Calculated properties

According to PET-MAD-S 1.6 (machine-learned potential), B4PAs2Sb in Cm has a lowest optical-branch frequency at the BZ center (negative for an imaginary mode) of 117.6 cm^-1.